First-principles data

When an ordered monolayer of the sulfonic acid C4H10O3S (R-SO3H → RSO3* + H*, R = butyl, H* on a surface anion) on bare monoclinic HfO2(001) (2.53 molecules per nm², 2 per cell) is calculated with BEEF-vdW on rev-vdW-DF2 geometries (remark: this kind of calculation missed its lab check; such changes were mostly too negative; includes a rearrangement of the surface), the WF shift vs. uncoated substrate (flat-band vacuum-level step) is -1.35 eV. We ran optB88-vdW on rev-vdW-DF2 geometries on an ordered monolayer of the carboxylic acid C3H6O2 (R-COOH → RCOO* + ½ H2, R = ethyl) on bare Cu(100) (5.26 molecules per nm², 2 per cell) (remark: this kind of calculation missed its lab check; such changes were mostly too negative; noisy by about 0.05 eV) and found that its WF shift vs. uncoated substrate is -0.79 eV. We ran BEEF-vdW on rev-vdW-DF2 geometries on an ordered monolayer of the silanetriol C18H40O3Si (O-H* + R-Si(OH)3 → O-Si(OH)2R* + H2O, R = octadecyl) on hydroxylated α-Al2O3(0001), with 15.3 bridging OH per nm² (3.41 molecules per nm², 2 per cell) (remark: this kind of calculation missed its lab check; such changes were mostly too negative; the silanes aren't cross-linked) and found that its WF shift vs. uncoated substrate (flat-band vacuum-level step) is 1.01 eV. When an ordered monolayer of the sulfonic acid C8H18O3S (R-SO3H → RSO3* + ½ H2, R = octyl) on bare Ru(0001) (3.17 molecules per nm², 1 per cell) is calculated with optB88-vdW on rev-vdW-DF2 geometries (remark: this kind of calculation missed its lab check; such changes were mostly too negative; noisy by about 0.05 eV), the WF shift vs. uncoated substrate is -2.45 eV.